DFT results

ScIn3S6 (No. 148) by revTPSS (remark: doubtful: it includes the strain energy of another functional's geometry) → formation energy -0.9 eV per atom
Si2H2Cl4 (P21/c), at 4 GPa by r2SCAN+D3(BJ) → volume 18 Å³ per atom
C4H11NO2Se (No. 31) by TASK → mean electron effective mass 1.24 electron masses
ZrMo2O8 (No. 164) by DD-RSH-CAM → theoretical smallest direct gap 6.287 eV
Pb2TiRuO6 (No. 123) by MACE-MPA-0 (machine-learned potential) (remark: without LO-TO splitting) → highest zone-center phonon frequency 621 cm⁻¹
Cr3PtAu4 (No. 10), uniaxially strained by +2.4% along [100] by r2SCAN → density of states within about 0.4 eV of the Fermi level 0.520 states/eV per atom, largest spin moment on one atom 3.834 μB, energy relative to the unstrained cell 3.897 meV/atom, uniaxial stress, positive in tension 3.342 GPa
SnVPt2Se8 (No. 10) by r2SCAN+rVV10 → net magnetic moment 0.1 μB per atom
LaSeO (No. 64) by PBEsol (remark: doubtful) → hole mass (harmonic mean over directions) 0.554 m_e